Simulation summary

Si dangling bond (three O back bonds) near the SiO2/Si(001) interface (model 2), 2.6 Å into the amorphous SiO2 from interface 1, total charge 0, reaction: Si• + H2O → Si-OH + H by HISS (remark: one path at one site in one model; the bonds that change differ from those named; not checked against measurements) => ΔETS vs. DB⁰ + H2O(g) 0.59 eV
Si dangling bond back-bonded to two Si and one O near the HfSiO4/Si(001) interface, 0.7 Å into the Si from interface 1, the upper (001) face of Si against HfSiO4, total charge 0, reaction: Si• + H2O → Si-OH + H by RPBE (remark: one path at one site in one model; the released atom ends up bonded, not free; more than one step, with one saddle converged; not checked against measurements) => ΔETS vs. DB⁰ + H2O(g) 0.80 eV
SiO2/Si0.5Ge0.5(001) interface with the Si0.5Ge0.5 strained to Si, Si dangling bond (backed by two Si and one Ge, a centre of the Pb family) near the interface, 0.9 Å into the Si0.5Ge0.5 from interface 1, total charge 0, reaction: Si• + H2O → Si-OH + H by LC-ωPBE (remark: one path at one site in one model; the bonds that change differ from those named; the released atom ends up bonded, not free; may include a change elsewhere in the stack; not checked against measurements) => ΔETS vs. DB⁰ + H2O(g) 1.00 eV, FS energy referenced to the separated reactants, neutral dangling bond and gas-phase H2O -0.37 eV
a Ge dangling bond (backed by three Ge) near the interface of SiO2 on Ge(001), 1.1 Å into the Ge from interface 2, total charge 0, reaction: Ge• + H2O → Ge-OH + H by LC-ωPBE (remark: one path at one site in one model; the released atom ends up bonded, not free; a higher saddle may be missing; not checked against measurements) => ΔETS vs. DB⁰ + H2O(g) 1.53 eV